First-principles data

Crystal	Symmetry	System	Method	Remark	Result	measured
Ca2IrCuN2	Pmmm	-	hybrid DFT (HSE06)	-	DOS near E_F (about ±0.2 eV) 0.104 states/eV per atom; modulus of rigidity (Hill average) 56.85 GPa; VRH-averaged elastic modulus E 145.8 GPa; Hill-averaged Poisson ratio 0.282; longitudinal sound speed in the polycrystalline material 5.480 km/s; transverse wave speed c_T in a polycrystalline solid 3.018 km/s	-
In4N3As	Pmm2	-	DFT-PBEsol	-	atomic volume 18 Å3/atom	-
BeMg3SeTeS2	Cm	-	HSE06+BSE	-	n_BSE(589 nm) 2.501	-
aluminum germanide Al6Ge5	R-3c	-	DFT-PBEsol	-	atomic volume 20 Å3/atom	-
VW2	C2/m	-	DFT-PBEsol	-	Debye characteristic temperature from elastic data 366.0 K	-
magnesium lead selenide MgPb2Se3	P-3m1	-	DFT-PBEsol	-	lowest zone-centre optic mode frequency (negative when imaginary) 50.16 1/cm	-
ε-ZrH2	I4/mmm	-	DFT-PBEsol	-	DOS near E_F (about ±0.4 eV) 0.222 states/eV per atom	-
intermetallic La2PtCuZn4	Amm2	-	DFT (r2SCAN)	-	electrical resistivity at 300 K 50 μΩ cm	-
Ga3N2As	P3m1	biaxially strained by -2% in the (10-10) plane	PET-MAD-S 1.6 (machine-learned potential)	-	E_strain 8.571 meV/atom; average in-plane stress (σ_xx + σ_yy)/2 (tensile > 0) -4.851 GPa	-
hafnium zirconium nitride HfZr2N	Immm	-	DFT-PBEsol	-	lowest zone-centre optic mode frequency (negative when imaginary) 129.9 1/cm	-
molybdenum vanadium nitride MoVN	P3m1	constrained to the TiVN lattice	hybrid DFT (HSE06)	-	DOS near E_F (about ±0.2 eV) 0.579 states/eV per atom; average Fermi velocity 5.893 10⁵ m/s	-
strontium palladium phosphide SrPd2P4	I4/mmm	-	DFT-PBEsol	doubtful	electrical resistivity at 300 K 57 μΩ cm	-
lithium sodium tantalum oxide Li2NaTa3O9	P-3m1	-	DFT (r2SCAN)	-	computed minimum vertical band gap 2.943 eV	-
Rb4HCl3	Cmmm	pressurized to 8 GPa	DFT (r2SCAN)	-	lattice parameter along the a axis 8.504 angstrom; lattice parameter b 11.86 angstrom; c lattice constant 4.141 angstrom; mass per unit volume 3.572 g cm⁻³; average nearest-neighbour interatomic distance 2.881 angstrom; smallest first-neighbour distance of hydrogen 2.781 angstrom	-
Zn2GeSiSb3As	P1	-	DFT-PBEsol	-	transverse wave speed c_T in a polycrystalline solid 2.441 km/s; Debye characteristic temperature from elastic data 272.8 K	-
Al2MgO4 spinel	-	-	DFT (LDA)	doubtful: it includes the strain energy of another functional's geometry	formation enthalpy -3.4 eV per atom	formation enthalpy -2303.6 kJ/mol (spinel, 298 K)